Calculated properties

When Ti(CH3)Cl* → Ti(CH3)* + Cl* on the Si/Ti-terminated C54-TiSi2(131) surface (lattice parameters a < b < c) is calculated with rev-vdW-DF2, the d(Ti–Cl) at the transition state for the bond being cleaved is 3.23 Å, the magnitude of the imaginary frequency at the transition state in the rigid-slab approximation is 95 1/cm, the transition-state net Bader charge of the adsorbate is 0.00 e and the ΔE_ZPE‡ for the forward reaction is -0.01 eV.